ScGe2SbSe5 (P3m1, no. 156) by PBE0 → calculated energy band gap 1.56 eV
PbSi11 (P3m1) by MACE-MPA-0 (machine-learned potential) → c44 30.35 GPa
AlBNP (P-6m2, no. 187), (0001) biaxial strain, ε = +0.75% by PBE+D3(BJ) → strain energy per atom 2.830 meV/atom, average in-plane stress (tensile positive) 4.332 GPa
Hg3Cd3Mg2Te8 (P222, no. 16) by PBE → formation enthalpy -0.44 eV atom⁻¹
MgCaAl4O8 (F-43m) by MACE-MPA-0 (machine-learned potential) → lowest zone-center optical phonon frequency (negative if imaginary) 221.2 cm^-1
PtCrTe4 (P2/m, no. 10) by rev-vdW-DF2 → shortest Cr–neighbor distance in the first coordination shell 2.693 Å, maximum first-shell Cr–neighbour separation r_max 2.711 Å
NbTa4C5 (R-3m, no. 166) by PBEsol → formation enthalpy -0.67 eV atom⁻¹
MoCrC2 (P4/mmm, no. 123) by r²SCAN → c12 214.3 GPa, c13 111.4 GPa, c33 719.1 GPa, c44 130.5 GPa, highest spin moment of any atom 2.089 μ_B
AgCo (P-6m2, no. 187), uniaxial [1-100] strain of -3.6% by WC → magnetic moment 0.86 μB per atom
ZnCaO2 (P3m1, no. 156) by LDA → D_calc 4.093 g/cm^3, average nearest-neighbour interatomic distance 2.003 Å, cell parameter a 3.461 Å, length of lattice vector c 5.376 Å, ⟨dNN⟩ (Ca site, 4-fold coordination) 2.157 Å
Ge5Sn (R32, no. 155) by WC → D(E) averaged from about 0.2 eV below to about 0.2 eV above EF 0.501 states/eV per atom
rutile hafnium dioxide by PBEsol → static εr 26.1 [experiment: HfO2 (phase not stated): static permittivity 25 (bulk value)]
CuPbK2Cl6 (Fm-3m, no. 225), under 0.5 GPa by r²SCAN → V/N 27.1 Å3/atom
BWO (Cmce, no. 64), uniaxial [001] strain of +1% by PBE (remark: doubtful) → me* 0.32 m_e
ZnLa4As4O (P-43m, no. 215), (001) biaxial strain, ε = -3% by SevenNet-l3i5+D3(BJ) (machine-learned potential) → strain energy per atom 17.69 meV/atom, average in-plane stress (tensile positive) -4.019 GPa
Sn2ReMoS8 (Pmm2, no. 25), uniaxial [001] strain of +0.5% by rev-vdW-DF2 → V/N 20.8 Å3/atom
FeCoPt2 (Cmmm) by EAM (force field) → lowest zone-center optical phonon frequency (negative if imaginary) 48.81 cm^-1
Ga5AlSb6 (C222), -3% biaxial strain in the (001) plane by PET-MAD-S 1.6 (machine-learned potential) → V/N 28.1 Å3/atom
AlB2As3 (P3m1, no. 156) by rVV10 (remark: doubtful: the average over energy may be far from the value at the Fermi level itself, and can even change the other way) → D(E) averaged from about 0.4 eV below to about 0.4 eV above EF 0.234 states/eV per atom
A15 vanadium-gallium (Pm-3n, no. 223), under +2.25% shear between [110] and [001] by r²SCAN → D(E) averaged from about 0.2 eV below to about 0.2 eV above EF 1.675 states/eV per atom, strain energy per atom 0.240 meV/atom, shear stress 0.326 GPa
Ag2BiSbS4 (C2/m) by PET-OMat-S+D3(BJ) (machine-learned potential) → V/N 21.0 Å3/atom
Cd2MgSe3 (Imm2, no. 44) by PBEsol → hole effective mass mh* harmonically averaged over directions 0.293 m_e
BiCd2 (P6/mmm, no. 191), using the In2Bi cell parameters by PET-OMAD-S (machine-learned potential) → lowest zone-center optical phonon frequency (negative if imaginary) -30.49 cm^-1
Si5GeN8 (Pm, no. 6), uniaxial [010] strain of -2.4% by GFN1-xTB (tight binding) → V/N 11.4 Å3/atom
WRuCN (P6_3mc, no. 186) by WC (remark: doubtful: it includes the strain energy of another functional's geometry) → formation enthalpy 0.19 eV atom⁻¹
AlCo4Si (P-6m2, no. 187) by PBE → formation enthalpy -0.24 eV atom⁻¹
SnZrSr2O6 (I4/m, no. 87), uniaxial [001] strain of -1.6% by MACE-MPA-0 (machine-learned potential) → strain energy per atom 2.984 meV/atom, uniaxial tensile stress (negative in compression) -4.349 GPa
Hf3Si3N8 (R-3m, no. 166) by PBEsol → V/N 10.6 Å3/atom
LaZn2AlAs (P4/nmm) by PBEsol → D(E) averaged from about 0.2 eV below to about 0.2 eV above EF 0.312 states/eV per atom
RuIrCo (P3m1) by PBEsol → formation enthalpy 0.10 eV atom⁻¹
half-Heusler MnNiSb by WC → D(E) averaged from about 0.2 eV below to about 0.2 eV above EF 0.243 states/eV per atom, average vF 8.106 10⁵ m/s, near-EF spin polarization 96.52 %, highest spin moment of any atom 3.557 μ_B [experiment: ordered moment 3.85 μB (half-Heusler, for Mn, spin moment only, XMCD sum rules)]
InB2As3 (P-3m1) by LDA → D(E) averaged from about 0.4 eV below to about 0.4 eV above EF 0.363 states/eV per atom